Calculations on triclinic Sc2Ta4O2Se11 [P-1, triclinic] with evGW0 yield a calculated E_g of 1.33 eV. With DFT-HSE06, we obtain for orthorhombic BaCuInSe3 [Cmcm, orthorhombic] a calculated E_g of 0.81 eV.